4H-SiC [P63mc], Zn on Si's site, on the 2b site with 4 C neighbours at a mean 1.89 Å | DD-RSH-CAM (remark: a charge may not be stable) | transition level above valence band (+1/0): 0.44 eV | transition level below conduction band (+1/0): 2.90 eV | transition level above valence band (0/-1): 0.92 eV | transition level below conduction band (0/-1): 2.42 eV | transition level above valence band (-1/-2): 1.40 eV | transition level below conduction band (-1/-2): 1.93 eV
an extra Ca atom in amorphous SiO2, mean over cells' lowest sites | HSE06 on r2SCAN geometries (remark: not checked against measurements; a learned potential made the glass) | transition level above valence band (+2/0): 4.74 eV
monoclinic hafnium zirconate (HfZrO4) [Pc, No. 7], substitutional Mg impurity at the Hf site, net spin 1 μB at charge -1 and 0 μB at charge -2 | HISS (remark: one charge is never the lowest (negative U); this method missed its lab check) | transition level above valence band (-1/-2): 1.67 eV | transition level below conduction band (-1/-2): 4.83 eV
monoclinic hafnium dioxide [P21/c, No. 14], substitutional Cu impurity at the Hf site | DD-RSH-CAM (remark: less sure for a partly filled d or f shell; this method missed its lab check) | transition level above valence band (+1/-2): 1.87 eV | transition level below conduction band (+1/-2): 4.92 eV | transition level above valence band (-2/-3): 5.86 eV | transition level below conduction band (-2/-3): 0.92 eV
monoclinic zirconium oxide, N interstitial defect | DD-RSH-CAM (remark: a lower state may be missing; a charge may not be stable; this method missed its lab check) | transition level above valence band (+1/0): 3.23 eV | transition level below conduction band (+1/0): 3.06 eV | transition level above valence band (0/-1): 3.27 eV | transition level below conduction band (0/-1): 3.02 eV
N_O in amorphous In-Ga-Zn-O (In:Ga:Zn = 1:1:4), at an O site originally bonded to Zn at 1.91 Å, Zn at 1.95 Å, Zn at 1.96 Å, In at 2.18 Å | HSE06 (remark: a learned potential made the glass; not checked against measurements, and a related check on crystals missed; one site in one model) | transition level above valence band (+1/-1): 1.56 eV
interstitial Na impurity in carbon-doped silicon oxide (SiCOH) with 2 CH3 per 3 Si, mean over cells' lowest sites | r2SCAN (remark: not checked against measurements; the glass is a bond-switching model; charge or spin leaves the guest in some cells) | transition level above valence band (+1/0): 5.49 eV
carbon atom replacing chlorine in a free-standing BiOCl monolayer | HSE06 (remark: the same atoms are lower as another defect; one charge is never the lowest in HSE06 (negative U); such values missed their lab check) | transition level above valence band (0/-1): 2.59 eV | transition level below conduction band (0/-1): 1.18 eV | transition level relative to the vacuum level (0/-1): -5.59 eV
α-trisilicon tetranitride [P31c, No. 159], Au interstitial defect | r2SCAN with HSE06 band edges (remark: a lower state may be missing; spin-orbit coupling matters here, and is left out; less sure for a partly filled d or f shell; a charge may not be stable; an unsure finite-size correction; the carriers may be the host's own; the host's gap may be too narrow) | transition level above valence band (-3/-5): 6.02 eV | transition level below conduction band (-3/-5): 0.11 eV
rutile germanium oxide [P42/mnm, No. 136], substitutional Co impurity at the Ge site, in its lowest form at each charge | HSE06 (remark: not checked against measurements) | transition level above valence band (-1/-2): 3.14 eV | pressure coefficient of the transition level's height above the valence band (-1/-2): 49 meV/GPa | pressure coefficient of the transition level's depth below the conduction band (-1/-2): 4 meV/GPa
vanadium on W's site in free-standing monolayer 2H-WTe2 | rev-vdW-DF2 (remark: depends on the cell's size; such values missed their lab check) | transition level above valence band (+1/0): -0.21 eV | transition level below conduction band (+1/0): 1.31 eV | transition level relative to the vacuum level (+1/0): -5.11 eV
α-Al2O3 [R-3c], interstitial Ag | r2SCAN with HSE06 band edges (remark: a lower state may be missing; the guest may have taken a host atom's site; less sure for a partly filled d or f shell; an unsure finite-size correction; the host's gap may be too narrow) | transition level above valence band (+3/+2): 1.87 eV | transition level below conduction band (+3/+2): 6.24 eV
single Ti adatom on a freestanding 1T-HfS2 monolayer | rev-vdW-DF2 (remark: such values missed their lab check) | transition level above valence band (+2/+1): 0.25 eV | transition level below conduction band (+2/+1): 0.97 eV | transition level relative to the vacuum level (+2/+1): -6.27 eV | transition level above valence band (+1/0): 0.83 eV | transition level below conduction band (+1/0): 0.39 eV | transition level relative to the vacuum level (+1/0): -5.69 eV
diamond (carbon), Hg at a substitutional site, net spin 1 μB at charge -1 and 0 μB at charge -2 | DD-r2SCAN | transition level above valence band (-1/-2): 3.95 eV | transition level below conduction band (-1/-2): 1.64 eV
tetragonal barium titanium oxide [P4mm, No. 99], substitutional As impurity at the Ba site | HSE06 (remark: the perfect host is probably unstable at 0 K; the host's gap is unsure) | transition level above valence band (+2/+1): 0.69 eV | transition level below conduction band (+2/+1): 2.68 eV
2H-molybdenum(IV) telluride, substitutional Re impurity at the Mo site | DD-RSH-CAM (remark: spin-orbit coupling matters here, and is left out; less sure for a partly filled d or f shell) | transition level above valence band (+1/0): 0.70 eV | transition level below conduction band (+1/0): 0.44 eV | transition level above valence band (0/-1): 1.00 eV | transition level below conduction band (0/-1): 0.14 eV
Zr_S defect in a free-standing 1T-ZrS2 monolayer | r2SCAN+rVV10 with spin–orbit coupling (remark: such values missed their lab check) | transition level above valence band (+2/+1): 0.73 eV | transition level below conduction band (+2/+1): 0.77 eV | transition level relative to the vacuum level (+2/+1): -6.03 eV | transition level above valence band (-1/-2): 2.01 eV | transition level below conduction band (-1/-2): -0.52 eV | transition level relative to the vacuum level (-1/-2): -4.75 eV
bismuth atom replacing indium in a free-standing InSe monolayer | HSE06 (remark: such values missed their lab check) | transition level above valence band (+1/0): 0.52 eV | transition level below conduction band (+1/0): 1.75 eV | transition level relative to the vacuum level (+1/0): -5.92 eV | transition level above valence band (0/-1): 2.48 eV | transition level below conduction band (0/-1): -0.21 eV | transition level relative to the vacuum level (0/-1): -3.95 eV
single Si vacancy in a freestanding WSi2N4 monolayer | dielectric-dependent range-separated hybrid r2SCAN (remark: an unsure charge correction; such values missed their lab check) | transition level above valence band (-1/-2): 1.40 eV | transition level below conduction band (-1/-2): 1.86 eV | transition level relative to the vacuum level (-1/-2): -4.40 eV
Ge_Se defect in a free-standing 1T-PtSe2 monolayer | dielectric-dependent range-separated hybrid r2SCAN (remark: an unsure charge correction; such values missed their lab check) | transition level above valence band (-1/-2): 2.64 eV | transition level below conduction band (-1/-2): -0.17 eV | transition level relative to the vacuum level (-1/-2): -3.80 eV
2H-MoS2 [P63/mmc], vacancy of Mo, net spin 0 μB at charge 0 and 1 μB at charge -1 | HSE06 (remark: the spin is unsure; may be a broken-symmetry spin state) | transition level above valence band (0/-1): 0.16 eV | transition level below conduction band (0/-1): 1.17 eV
diamond cubic Si [Fd-3m], interstitial Co, in its lowest form at each charge | DD-r2SCAN (remark: the spin is unsure) | transition level above valence band (+1/0): 0.95 eV | pressure coefficient of the transition level's height above the valence band (+1/0): 13 meV/GPa | pressure coefficient of the transition level's depth below the conduction band (+1/0): -30 meV/GPa; vs expt.: Si (Fd-3m): defect level above the valence band = 0.31 eV (for Co, donor, assigned to interstitial Co, site assignment unconfirmed)
B-tantalum(V) oxide [C2/c, No. 15], substitutional Nb impurity at the Ta site | HSE06 (remark: less sure for a partly filled d or f shell; a charge may not be stable; the host's gap is unsure) | transition level above valence band (-1/-2): 4.72 eV | transition level below conduction band (-1/-2): 0.04 eV
ferroelectric lithium metatantalate [R3c, No. 161], substitutional Ge impurity at the Ta site | r2SCAN with HSE06 band edges (remark: a charge may not be stable; the host's gap is unsure; the carriers probably lie mostly on the host's atoms; this method missed its lab check) | transition level above valence band (+3/-1): 1.13 eV | transition level below conduction band (+3/-1): 4.31 eV | transition level above valence band (-1/-3): 5.07 eV | transition level below conduction band (-1/-3): 0.37 eV